Simulation summary

cubic Y$_2$O$_3$ (Ia-3), germanium incorporated on the yttrium sublattice adjacent to nitrogen incorporated on the oxygen sublattice (Ge$_\text{Y}$–N$_\text{O}$), charge -1, spin 1/2, on the Y site with 6 O at a mean 2.28 Å, about C1 symmetry, nucleus: O with 1 Ge at 1.95 Å and 3 Y at 2.31 to 2.48 Å, 1.95 Å from the atom with the most spin / HSE06 hybrid DFT (remark: this charge is never the stable one) / atomic p spin population ρ$_p$ (PAW sphere) 0.074 electrons